[r²SCAN + SOC] Hg4CdS5 (space group P3m1) (remark: The undoped crystal's own electrons and holes change the coefficient by 10 μV/K or more up to 10¹⁹ per cm³ at 300 K, up to 10²⁰ at 600 K and up to 10²⁰ at 900 K, and the second set's often at heavier doping and lower temperature too. Those values, of which some even have their sign reversed, hang on the gap, and on giving electrons and holes the same relaxation time. r2SCAN usually makes a gap too narrow. HSE06 gives these bands a gap of 0.64 eV): n_i at 300 K = 3.6e+17 per cm³, n_i at 600 K = 2.5e+18 per cm³, n_i at 900 K = 7.1e+18 per cm³
[HSE06 + SOC] Sb2 Se3 (space group #11): n_i at 300 K = 1.2e+15 per cm³, n_i at 600 K = 2.1e+17 per cm³, n_i at 900 K = 1.8e+18 per cm³
[r²SCAN + SOC] ordered AgIn0.5Al0.5Te2 (space group #82) (remark: The undoped crystal's own electrons and holes change the coefficient by 10 μV/K or more up to 10¹⁸ per cm³ at 900 K, and the second set's often at heavier doping and lower temperature too. Those values hang on the gap, and on giving electrons and holes the same relaxation time. r2SCAN usually makes a gap too narrow. HSE06 gives these bands a gap of 1.32 eV): n_i at 600 K = 1.3e+15 per cm³, n_i at 900 K = 6.6e+16 per cm³
[HSE06 + SOC] Bi4 Mg5 Sr1 (space group #164): n_i at 300 K = 6.9e+18 per cm³, n_i at 600 K = 2.7e+19 per cm³, n_i at 900 K = 5.5e+19 per cm³